Formula, Case, Theory, Remark, ²⁹Si isotropic hyperfine coupling constant [MHz], Anisotropic part b of the silicon-29 hyperfine interaction (where A∥ = a + 2b) [MHz]
4H-silicon carbide, "scandium at the silicon position adjacent to vanadium at the silicon position, 4H polytype, charge -1, spin 1/2, on the quasi-cubic site of Si and the quasi-cubic site of Si, about C1 symmetry, nucleus: Si with 4 C at 1.86 to 1.89 Å, 3.07 Å from the atom with the most spin, mean of 2 alike", HSE06, the isotropic part lacks core polarization, -24.6, -1.61